Simulation summary

At the HSE06 level, an As-on-B antisite defect in cubic boron monoarsenide in No. 216 (in its lowest form at each charge) (remark: not checked against measurements) shows a shift of the defect formation energy on -1.5% hydrostatic volume change, q = +1, Fermi level pinned at the valence band maximum of 243 meV, a shift of the defect formation energy on +1.5% hydrostatic volume change, q = +1, Fermi level pinned at the valence band maximum of -238 meV, a ΔE_form (-2% biaxial strain, (001) plane, q = +1, EF at VBM) of 585 meV, a ΔE_form (+2% biaxial strain, (001) plane, q = +1, EF at VBM) of -306 meV, a change in defect formation energy at -1% strain under uniaxial stress along [110], charge state +1, Fermi level at the VBM of 181 meV and a change in defect formation energy at +1% strain under uniaxial stress along [110], charge state +1, Fermi level at the VBM of -86 meV.
At the optB88-vdW//r2SCAN+rVV10 level, the reaction [C5H7O2]* + Zr(NMe2)4 → NMe2* + [C5H7O2]Zr(NMe2)3* (Zr(NMe2)4 = tetrakis(dimethylamido)zirconium) at a full inhibitor layer of acetylacetone (enol) (bound by Hacac → C5H7O2* + ½ H2; 2.7 per nm²) on clean tungsten (110) surface (1.48 nm² cell) (remark: not checked against measurements) shows an E(adsorbed products) − E(separated reactants) of 0.45 eV.
At the r2SCAN+rVV10 level, the reaction OH(surface) + 1/2 Cl2(g) → Cl(surface) + 1/2 O2(g) + 1/2 H2(g) on geminally hydroxylated α-quartz SiO2(0001) (9.7 silanols per nm²) after 9.7 OH per nm² have been replaced with Cl (1.44 nm² cell) (remark: not checked against measurements; a rebuilt layer, which a real surface needn't reach) shows a mean energy change of the reaction on going from zero to this coverage of 2.08 eV.
According to harmonic transition-state theory on optB88-vdW//rev-vdW-DF2, the reaction C2H5* + O* → C2H4* + OH* on Mo(321) (remark: the same calculation in rev-vdW-DF2 missed its lab check on barriers) has a log10 of the forward rate constant in s⁻¹ at 200 °C, per site at unit coverages of -1.1, a log10 of the forward rate constant in s⁻¹ at 300 °C, per site at unit coverages of 1.3, a log10 of the forward rate constant in s⁻¹ at 400 °C, per site at unit coverages of 3.0 and a 300 °C reverse rate constant per site at unit coverages, log10(k/s⁻¹) of 5.8.